DFT results

InGaZnO4 (P2/m), F on O's site next to Li on Zn's site, Ga and Zn ordered in rows, charge 0, on the O site with 1 Zn at 1.98 Å and 3 In at 2.15 to 2.17 Å, atom: F with 1 Li at 2.10 Å and 3 In at 2.27 to 2.29 Å, part of the defect | PBEsol ΔSCF on r²SCAN geometries (remark: such values missed their lab check, which had only other elements) | ΔE_B(F 1s) relative to F_O (q = +1) -0.53 eV
EI fragmentation Bi(SiH3)3 + e⁻ → [SiH3]⁺ + Bi(SiH3)2 + 2e⁻ (gas phase) | r²SCAN-D4//ωB97X-D3(BJ) (remark: not checked against measurements) | thermochemical threshold at 0 K 10.46 eV
a shorted capacitor of wurtzite Al0.75Y0.25N (0001) between N-ended NbN(111) electrodes, 8 cation planes thick, ordered alloy with zigzag chains of the rarer cation, rock-salt NbN strained to fit the film, abrupt single-domain model | RPBE on r²SCAN+rVV10 geometries (remark: not checked against measurements; the electrode is strained by up to 7.4%; an electrode reconstructed) | internal electric field along the film normal (positive along the polarization) -1.6 MV/cm
alpha-quartz silica (P3221), B_Si–H_i complex, energetically preferred configuration in each charge state | HSEsol (remark: the supercell may bias an open shell's anisotropy; not checked against measurements) | lowest principal elastic dipole moment at charge +1 and E_F = E_v (positive sign: defect expands the lattice) -5.1 eV | elastic dipole tensor, middle principal component, q = +1, E_F at VBM, positive if the defect expands the lattice -2.1 eV | P_max(q = +1, E_F = E_VBM), largest eigenvalue of the elastic dipole tensor (positive = expansion) -1.5 eV
non-crystalline Al2O3 carrying 7.2 fluorine atoms per nm² of surface, Hf atom (in Cl3Hf; bonded to 3 Cl, and to 2 F and O of the surface) of reacted HfCl4 (split into Cl3Hf (on F and O) and Cl (on Al)), adsorption density 0.90 nm⁻² | HSE06 ΔSCF on r²SCAN+rVV10 geometries (remark: not checked against measurements; one small patch, and a learned potential made the glass; the surface is metastable, as it has a lower form; other products may be lower; less sure for a transition metal in a compound) | shift in Hf 4f7/2 core ionisation energy relative to hafnium attached to 4 Cl in HfCl4 gas -0.24 eV
two-atom system of uncharged Ba and Pt in free space, lowest potential curve found, separated-atom asymptote set to zero | scalar-relativistic ωB97M-V (remark: not checked against measurements) | interatomic potential at 0.4 Å 9086.4 eV | interatomic potential at 0.45 Å 6349.5 eV | interatomic potential at 0.5 Å 4591.7 eV | interatomic potential at 0.6 Å 2549.8 eV | interatomic potential at 0.7 Å 1468.6 eV | interatomic potential at 0.8 Å 883.3 eV
gas-phase reaction SnMe2Cl2 → SnMe2Cl + Cl | a collision-limit estimate on CCSD(T)//PBE0-D3(BJ) (remark: not checked against measurements) | upper limit of log10 k∞ (k∞ in s⁻¹) at 200 °C -26.0 | upper limit of log10 k∞ (k∞ in s⁻¹) at 300 °C -18.4 | upper limit of log10 k∞ (k∞ in s⁻¹) at 400 °C -13.2
iridium(243) (Fm-3m), vicinal to (111), no surface reconstruction | DFT-PBEsol (remark: not checked against measurements) | E_surf 3.14 J/m^2